When cyclo[C(CHCH)CHCHCHCHCH](ads) + O(ads) → cyclo[C(CHC)CHCHCHCHCH](ads) + OH(ads) on Ru(0001) is calculated with RPBE//rev-vdW-DF2, the activation barrier from reactants adsorbed at infinite separation is 1.48 eV.